V3FeRu2 (P4/mmm) | DFT-r2SCAN | net moment: 0.11 μB/atom
Cs2Rb4ZnFeO5 (Cm) | r2SCAN+U | net moment: 0.00 μB/atom
Ti2CoGa (P4/mmm) | DFT-r2SCAN | net moment: 0.52 μB/atom
yttrium manganese telluride Y2MnTe4 (Fd-3m) | r2SCAN+rVV10 | net moment: 0.00 μB/atom
cesium actinium manganese telluride CsAcMnTe3 (P21/m) | r2SCAN+rVV10 | net moment: 0.00 μB/atom
gadolinium technetium rhodium silicide GdTcRhSi2 (I-4m2) | DFT-r2SCAN | net moment: 1.48 μB/atom
Mn3Ni4Ga intermetallic (I4/mmm) | DFT-r2SCAN | net moment: 1.77 μB/atom
SrGdCuTe2Se (Cmcm) | r2SCAN+rVV10 | net moment: 0.00 μB/atom
rubidium lithium manganese selenide RbLiMnSe2 (I-4m2) | r2SCAN+rVV10 | net moment: 0.00 μB/atom
scandium cobalt zinc germanide ScCo2ZnGe2 (P-3m1) | DFT-r2SCAN | net moment: 0.00 μB/atom
double perovskite Sr2CuOsO6 | r2SCAN+U | net moment: 0.10 μB/atom
NbMnNi4 (C2/m) | DFT-r2SCAN | net moment: 0.00 μB/atom
manganese boride Mn2B3 (Cmcm) | DFT-r2SCAN | net moment: 0.00 μB/atom
VP2O6 (C2/c) | r2SCAN+U | net moment: 0.00 μB/atom
allochalcoselite (PbCu6O2(SeO3)2Cl5) | r2SCAN+U+rVV10 | net moment: 0.00 μB/atom
europium platinum boride EuPt4B (P6/mmm) | DFT-r2SCAN | net moment: 1.11 μB/atom
titanium nickel antimonide Ti8NiSb2 (C2/m) | DFT-r2SCAN | net moment: 0.00 μB/atom
Tl3Pu3HfS8 (R-3m) | r2SCAN+rVV10 | net moment: 0.00 μB/atom
hafnium cobalt ruthenium carbide HfCoRu2C (P4/mmm) | DFT-r2SCAN | net moment: 0.23 μB/atom
Nb5Mo4Mn (P4/mmm) | DFT-r2SCAN | net moment: 0.00 μB/atom
rubidium manganese neptunium oxide RbMnNpO6 (P312) | r2SCAN+U | net moment: 0.33 μB/atom
scandium antimonide Sc4Sb3 (C2/m) | DFT-r2SCAN | net moment: 0.21 μB/atom
cesium copper manganese selenide CsCuMnSe3 (P21/m) | r2SCAN+rVV10 | net moment: 0.52 μB/atom
K2TcO2F4 (C2/m) | DFT-r2SCAN | net moment: 0.00 μB/atom
CoMn3(PO4)4 (Pm) | r2SCAN+U | net moment: 0.00 μB/atom
NaMg(CO3)2 (R-3) | DFT-r2SCAN | net moment: 0.10 μB/atom
Rb2VI4Cl2 (C2/m) | r2SCAN+U+rVV10 | net moment: 0.00 μB/atom
thallium uranium plutonium selenide Tl2UPu2Se6 (C2/m) | r2SCAN+rVV10 | net moment: 1.09 μB/atom
Ra2Cu3O4Cl2 (I4/mmm) | DFT-r2SCAN | net moment: 0.08 μB/atom
Co2Ni5Rh5 intermetallic (C2/m) | DFT-r2SCAN | net moment: 1.06 μB/atom
KUI2Br8 (P-1) | r2SCAN+rVV10 | net moment: 0.08 μB/atom
Na2Fe(PO4)F (Pbcn) | r2SCAN+U | net moment: 0.44 μB/atom